Computed values

crystal  space group  method  remark  net magnetization [μB per atom]
AuIn2Bi  P-3m1  r²SCAN+rVV10  -  0.00
Ca-Fe-In compound CaFeIn  Pnma, No. 62  r2SCAN  -  0.00
Ta2Se5  P21/m  r²SCAN+rVV10  -  0.00
Nb-V-Co compound NbVCo  P4122, No. 91  PBEsol  -  0.00
strontium copper iridium oxide Sr2Cu2IrO5  C2/m, No. 12  r2SCAN  the magnetic order is undecided  0.00
magnesium chromium silicide MgCrSi  P4/nmm, No. 129  r2SCAN  -  0.00
copper gallium oxide Cu3GaO6  P2/m, No. 10  r2SCAN  -  0.14
TiTa3O8  Immm  r2SCAN  -  0.05
CsIO3  R3m, No. 160  r²SCANh  -  0.00
lanthanum titanium oxide La4Ti2O9  P2/c, No. 13  r²SCAN+U  -  0.07
titanium vanadium ruthenium germanide TiVRu4Ge2  R-3m, No. 166  r2SCAN  -  0.00
Cr5C2Se  Cmmm, No. 65  r2SCAN  the magnetic order is undecided  0.84
vanadium nickel silicide VNi6Si  P4/mmm, No. 123  r2SCAN  the magnetic order is undecided  0.05
Sc-Fe-Al compound ScFeAl  Imma, No. 74  r2SCAN  -  0.55
SrZnS2  Pnma  r2SCAN  -  0.00
HfTiMn3SiH3  R3m, No. 160  PBEsol  -  0.00
VPd4Cu3  Im-3m  r2SCAN  -  0.00
zinc hafnium oxide ZnHf2O5  Cc, No. 9  r2SCAN  -  0.00
RbNaCoMnSe3  C2, No. 5  r2SCAN  -  0.00
cerium manganese iron boride CeMnFeB6  Pbam, No. 55  r2SCAN  -  0.49
V-Tc-Mn-Ru compound V3Tc3MnRu  R-3m, No. 166  r2SCAN  -  0.39
iron tin germanide FeSn2Ge  Cmce, No. 64  r2SCAN  -  0.56
chalcopyrite AgAlS2  I-42d, No. 122  r²SCANh  -  0.00
silver iridium tungsten oxide Ag2IrWO6  P21/m, No. 11  r2SCAN  -  0.00